Formula; Symmetry; Theory; Calculated E_gap [eV]
Bi2 Ca4 O1; I4/mmm; HISS+SOC; 1.14